rev-vdW-DF2 predicts that adsorbed BCl₃ on Rh(100) (remark: this method missed its lab check) has a ΔE_ads (negative for stable adsorption) of -1.62 eV and a reaction energy to form it from the gases HCl, BH₃ and H₂ of -4.04 eV.

r2SCAN-D4/SMD//B3LYP-D4 predicts that the reaction in which H₂SO₅ oxidizes the Si-Si bond of the silicon model cluster Si(SiH₃)₂F-SiH₃ in water (3 further explicit waters, etchant at 1 mol/L, its parts already together, multistep oxidation) (remark: this method missed its lab check) has a Gibbs free energy barrier at 25 °C (largest rise from the reactants or any preceding minimum) of 85.0 kJ/mol and a lg(k/s⁻¹) per bond from Eyring theory at 25 °C and c(preassociated etchant) = 1 mol/L of -2.1.

B3LYP-D4/C-PCM gives the first transition state in the aqueous cleavage of the Si-C bond of SiF3-CH2NH2 (a cluster model of a low-k film, as made or after a plasma) by water (3 further explicit waters, in pure water, associative path; at this point: Si-O forms and H transfer) a distance between the central Si and the leaving C of 1.872 angstrom, an absolute value of the imaginary frequency of 152 cm^-1, a forming Si–O bond distance of 2.253 angstrom and an angle between the forming bond and the leaving-group bond of 83 deg.

HSE06 gives the complex formed by Hf substituting for Al and H in an interstitial position (Hf(Al)–Hᵢ) in α-Al₂O₃ (No. 167) (charge -1, spin 1/2, about C1 symmetry, nucleus: Hf with 1 H at 1.76 Å and 6 O at 2.07 to 2.21 Å, part of the defect and with the most spin) a Voronoi spin population of the atom of 0.584 electrons, a s-orbital spin population in the atom's PAW sphere of 0.003 electrons, a net p-electron spin within the atom's projector augmented-wave sphere of 0.006 electrons and a d-projected spin magnetization within the atom's PAW sphere of 0.592 electrons.

r2SCAN ΔSCF on r2SCAN+rVV10 geometries gives a surface Ga atom (bonded to 4 O; level with the adsorbate-free surface's top heavy atom; one of 2 alike) beside intact adsorbed acetic acid on clean β-Ga₂O₃(010) surface (coverage 0.73 per nm²) (remark: its lab check passed, but had no case like this; the surface is metastable, as it has a lower form; at best metastable, as a reacted form is lower; a bond of the surface opens) a XPS chemical shift of Ga 2p3/2 from the substrate component of 0.03 eV, an initial-state component of the Ga 2p3/2 binding energy shift with respect to the substrate line of -0.02 eV and a Ga 2p3/2 core-level shift from the substrate line (final-state part only) of 0.05 eV.

DD-r2SCAN predicts that the complex formed by a Si-on-C antisite defect and F in an interstitial position (Si(C)–Fᵢ) in 4H-CSi (on the hexagonal site of C, net spin 0 μB at charge +1 and 1 μB at charge 0, in a metastable form at charge +1) (remark: one charge is never the lowest (negative U); such values missed their lab check) has a lattice relaxation energy in charge state +1, starting from the relaxed structure of charge state 0 of 1.54 eV.

HSE06 predicts that the complex formed by S substituting for N and H in an interstitial position (S(N)–Hᵢ) in GaN (net spin 0 μB at charge +2 and 1 μB at charge +1) (remark: one charge is never the lowest (negative U); the pair isn't bound at some charges; such values missed their lab check) has a lattice relaxation energy in charge state +2, starting from the relaxed structure of charge state +1 of 0.93 eV, a Huang–Rhys S of the final charge state +2 after a vertical transition at the geometry of charge state +1 of 26, an effective vibrational energy ħΩ of the charge +2 state along the +2/+1 configuration coordinate of 32 meV, an effective vibrational energy ħΩ of the charge +1 state along the +2/+1 configuration coordinate of 34 meV and a spectral width of the emission at T = 0 K (h⁺ capture, initial q = +1) of 0.45 eV.

r2SCAN predicts that Ir substituting for Zn (Ir(Zn)) in OZn (net spin 1 μB at charge +2 and 2 μB at charge +1) has a ΔQ (+2/+1) of 3.64 amu^½ Å and a largest atomic displacement between the +2 and +1 charge states of 0.21 angstrom.